Computed values

Calculations on rhombohedral Al$_5$Ga$_2$P$_7$ in R3m (under uniaxial strain of +2% in the [11$\bar{2}$0] direction) with DFT-PBEsol yield a harmonic average of the effective mass of holes over crystal directions of 0.327 m_0, an E$_{strain}$ of 3.077 meV per atom and a σ$_{uniaxial}$ (tensile > 0) of 2.441 GPa.

Calculations on cubic ZnCd$_3$S$_4$ in P$\bar{4}$3m with SCAN yield a harmonic average of the effective mass of holes over crystal directions of 0.368 m_0.

Calculations on triclinic KPH in P1 (uniaxial strain ∥ [100]: +3%, transverse dimensions constant) with DFT-HSE06 (remark: doubtful) yield a harmonic average of the effective mass of holes over crystal directions of 2.103 m_0.

With TASK, we obtain for triclinic C$_6$H$_{12}$Se$_2$ in P$\bar{1}$ (pressure: 2 GPa) (remark: doubtful) a harmonic average of the effective mass of holes over crystal directions of 3.630 m_0.

Calculations on triclinic Mo$_2$O$_2$ICl$_7$ in P1 with HLE17 (remark: doubtful) yield a harmonic average of the effective mass of holes over crystal directions of 3.511 m_0.

With optB86b-vdW, we obtain for monoclinic C$_{20}$H$_{28}$Br$_2$O$_4$ in P2$_1$/c (pressure: 2 GPa) a harmonic average of the effective mass of holes over crystal directions of 3.436 m_0.

With rev-vdW-DF2, we obtain for monoclinic Au$_2$CaGeS$_2$Se$_2$ in C2 (-2.4% equibiaxial strain in (100)) a harmonic average of the effective mass of holes over crystal directions of 0.577 m_0, an E$_{strain}$ of 3.797 meV per atom and a mean in-plane stress σ$_∥$ (positive = tensile) of -0.990 GPa.

Calculations on hafnon (HfSiO$_4$) (under uniaxial strain of -1% in the [001] direction) with DFT-r2SCAN (remark: doubtful: two programs disagree under PBEsol) yield a harmonic average of the effective mass of holes over crystal directions of 2.237 m_0.

Calculations on triclinic Zn$_2$PbMg$_3$S$_6$ in P1 with DFT-r2SCAN yield a harmonic average of the effective mass of holes over crystal directions of 0.917 m_0.

Calculations on orthorhombic Th$_4$N$_2$Sb$_2$SO in C222 with LDA (VWN) (remark: doubtful: the gap is so narrow that the bands may be inverted) yield a harmonic average of the effective mass of holes over crystal directions of 0.237 m_0.

Calculations on tetragonal AlNa$_2$H$_5$ in P4/mmm with mBEEF yield a harmonic average of the effective mass of holes over crystal directions of 0.990 m_0.

With r2SCAN+D3(BJ)-ATM, we obtain for CB4Cl6O in R3m (at 1 GPa) (remark: doubtful) a harmonic average of the effective mass of holes over crystal directions of 5.765 m_0.